At the GGA-PBEsol level, Al3 Ga5 N8 (R3m) shows an a of 3.149 angstrom and a c-axis lattice parameter of 61.72 angstrom.